Calculated properties

| Formula | Symmetry | Case | Theory | Result | lab value |
|---|---|---|---|---|---|
| (011) Sr3Pt4In4 surface | Immm | - | r2SCAN | WF 2.81 eV | - |
| beta-BiFeO3 | Pnma | - | HSE06 | computed band-gap energy 2.94 eV | - |
| U2Al3Si | R-3m | - | r2SCAN | energy by which FM order is favored over the best competing order -92.7 meV per magnetic atom | - |
| NbTe5 | Cmcm | non-spin-polarized | r²SCAN+rVV10 | density ρ 6.33 g/cm3; atomization energy per atom 3.47 eV per atom; Fermi-level density of states 0.396 per eV per atom | - |
| Sb2F7 | P21/m | - | HSE06 | computed band-gap energy 5.52 eV | - |
| Na2Sm2Ti3O10 | I4/mmm | (001) surface | the study of adsorption in HSE06+D4 (starting from r²SCAN's structures) | adsorption energy E_ads of CO calculated using HSE06 with the D4 dispersion correction -0.22 eV | - |
| Mn4Al3 | C2/m | - | r2SCAN | largest atomic magnetic moment 3.48 μ_B; μ_0M_s 0.00 T; Fermi-level spin polarization magnitude 0.00 %; energy by which FM order is favored over the best competing order -87 meV per magnetic atom | - |
| Ti5CuSn3 | P63/mcm | - | r²SCAN+rVV10 | net magnetization 0.26 μ_B/atom | - |
| geikielite (MgTiO3) | R-3 | no spin | r²SCAN+rVV10 | computed band-gap energy 4.06 eV | MgTiO3 (geikielite, R-3): band gap 3.7 eV |
| Mn3Sn | Pm-3m | (110) surface | r2SCAN | WF 3.87 eV | - |
| KCd(NO2)3 | R3 | - | r²SCAN+rVV10 | bulk elastic modulus 39 GPa | - |
| wurtzite CdTe | P63mc | - | HSE06 | valence-band Nv*K* at the HSE06 level 0.9; hole mass mh along the lowest-mass direction with the HSE06 hybrid functional 0.53 m_e; HSE06-calculated hole mass mh along the highest-mass direction 0.84 m_e; min[E_VB1(k) − E_VB2(k)] for the top two valence bands near the VBM (HSE06) 0.04 eV; assured hole Fermi surface complexity factor (HSE06) 0.9; assured HSE06 hole DOS effective mass 0.57 m_e | - |